{"compound": "monoclinic HfO2", "space_group": "P21/c", "system": "Lu on Hf's site next to Nb on Hf's site, charge -1, spin 1/2, about C1 symmetry, nucleus: Hf with 7 O at 2.01 to 2.27 Å, 3.4 Å from the atom with the most spin", "method": "HSE06 hybrid DFT", "net spin on the atom (in its Voronoi cell) [electrons]": 0.006, "net d spin on the atom (in its PAW sphere) [electrons]": 0.005}
{"compound": "3C-SiC", "space_group": "F-43m", "system": "Cu on Si's site, 3C polytype, charge 0, spin 3/2, about Td symmetry, nucleus: Si with 4 C at 1.88 to 1.89 Å, 6.17 Å from the atom with the most spin, mean of 12 alike", "method": "HSE06 hybrid DFT", "net spin on the atom (in its Voronoi cell) [electrons]": 0.003, "net p spin on the atom (in its PAW sphere) [electrons]": 0.002, "net d spin on the atom (in its PAW sphere) [electrons]": 0.001}
{"compound": "diamond cubic Si", "space_group": "Fd-3m", "system": "Au on Si's site next to interstitial Cr, charge -1, spin 2, about Cs symmetry, nucleus: Cr with 9 Si at 2.48 to 2.80 Å and 1 Au at 2.59 Å, part of the defect and with the most spin", "method": "r2SCAN on HSE06 geometries", "remark": "sensitive to the k-mesh", "net spin on the atom (in its Voronoi cell) [electrons]": 3.454}
{"compound": "diamond-cubic Ge", "space_group": "Fd-3m", "system": "As on Ge's site next to a vacancy of Ge, at the measured lattice, charge 0, spin 1/2, about Cs symmetry, nucleus: Ge with 4 Ge at 2.45 to 2.46 Å, 4.18 Å from the atom with the most spin", "method": "HSE06 hybrid DFT", "remark": "probably depends on the cell's size; sensitive to the k-mesh", "net spin on the atom (in its Voronoi cell) [electrons]": 0.033, "net s spin on the atom (in its PAW sphere) [electrons]": 0.002, "net p spin on the atom (in its PAW sphere) [electrons]": 0.019, "net d spin on the atom (in its PAW sphere) [electrons]": 0.001}
{"compound": "GaP (gallium(III) phosphide)", "system": "Ru substitutional on Ga, charge -1, spin 1, about C3v symmetry, nucleus: Ru with 4 P at 2.27 to 2.32 Å, part of the defect and with the most spin", "method": "PBEsol on HSE06 geometries", "remark": "the ground state is unsure", "net spin on the atom (in its Voronoi cell) [electrons]": 0.878}